Crystal	Space group	Case	Theory	Remark	Result	experiment
MgZn6Se5Te2	R3m	-	DFT (PBEsol)	doubtful: the gap is so narrow that the bands may be inverted	mean electron mass 0.08 electron masses	-
Ti8Fe6CoIr	I4/mmm	-	DFT (PBEsol)	-	bulk modulus 209 GPa	-
tetragonal Ca$_{2}$NiLi$_{3}$Ga$_{4}$	P$\bar{4}$m2	-	DFT (PBEsol)	-	density of states within about 0.2 eV of the Fermi level 0.564 states/eV per atom	-
orthorhombic Sc$_{3}$AlIn$_{2}$F$_{14}$	Imm2	-	PET-MAD-S 1.6 (machine-learned potential)	without LO-TO splitting	top optical phonon 628 cm⁻¹	-
tetragonal MgAg$_{2}$SnSe$_{4}$	I$\bar{4}$2m	-	AM05	doubtful: the gap is so narrow that the bands may be crossed or inverted	theoretical band gap 0.13 eV	-
CuGa2S4	P-3m1	on the lattice of CrGa2S4	r2SCAN+rVV10	-	density of states within about 0.2 eV of the Fermi level 0.405 states/eV per atom	-
orthorhombic Y$_{2}$ScInN$_{4}$	Pmmm	-	PET-MAD-S 1.6 (machine-learned potential)	-	shear modulus (Hill average) 117.2 GPa; Young's modulus (Hill average) 286.2 GPa; Poisson's ratio (Hill average) 0.221; longitudinal speed of sound in a polycrystal 7.334 km/s; transverse speed of sound in a polycrystal 4.388 km/s; elastic Debye temperature 608.3 K	-
tetragonal Mn$_{2}$CoSi	I4/mmm	-	r2SCAN meta-GGA	doubtful	energy of formation -0.36 eV per atom	-
monoclinic Ni$_{5}$Ge	C2/m	(100) biaxial strain, ε = +1%	DFT (PBEsol)	-	net moment 0.09 μB per atom	-
monoclinic In₄Ga₄SeSTe₆	Pm	-	BEEF-vdW	doubtful: it includes the strain energy of another functional's geometry	energy of formation -0.23 eV per atom	-
LuNbO4	I41/amd	-	MACE-MPA-0+D3(BJ) (machine-learned potential)	-	elastic constant C11 244.8 GPa; elastic constant C12 106.7 GPa; elastic constant C13 84.23 GPa; elastic constant C33 242.6 GPa; elastic constant C44 -50.72 GPa	-
rhombohedral ZnSiO$_{3}$ (zinc metasilicate)	R3c	-	DFT (PBEsol)	-	bulk modulus 250 GPa	ZnSiO3 (high-pressure P21/c clinopyroxene): bulk modulus 68 GPa (K0 of high-pressure phase)
hexagonal VReSe$_{2}$Te$_{2}$	P$\bar{6}$m2	-	r2SCAN meta-GGA	-	net moment 0.27 μB per atom	-
tetragonal MoZrTi$_{2}$O$_{8}$	P422	-	r2SCAN meta-GGA	-	onset of strong absorption (10 per μm) 3.606 eV; reflectance at 589 nm 20.11 %; refractive index at 589 nm 2.618; extinction coefficient at 589 nm 0.139; refractive index at 193 nm 2.615; extinction coefficient at 193 nm 1.920	-
infinite-layer nickelate GdNiO$_{2}$	-	at 4 gigapascals	TASK	-	net moment 1.98 μB per atom	-
orthorhombic NbIrSi	Imma	-	DFT (PBEsol)	-	density of states within about 0.2 eV of the Fermi level 0.515 states/eV per atom	-